{"compound": "GeLa2Rh3", "space_group": "R-3m", "system": "neutral B at an interstitial site, 24-atom cell, from the pure elements", "method": "HSE", "remark": "doubtful: it includes the strain energy of another functional's geometry", "defect formation energy [eV]": 1.84}
{"compound": "As6GaIn6Sb", "space_group": "P1", "system": "neutral vacancy on the As sublattice (site 3 of 6), 28-atom cell, from the pure elements", "method": "r²SCAN+D4", "defect formation energy [eV]": 2.85}
{"compound": "SrNb7O9", "space_group": "P4/mmm", "system": "neutral Nb vacancy (site 2 of 3), 34-atom cell, from the pure elements", "method": "r²SCAN", "defect formation energy [eV]": 3.08}
{"compound": "Ni5Si2", "space_group": "Cccm", "system": "neutral Ni vacancy (13-fold site), 28-atom cell, Si-rich", "method": "SCAN+rVV10", "remark": "doubtful: it includes the strain energy of another functional's geometry", "defect formation energy [eV]": 0.85}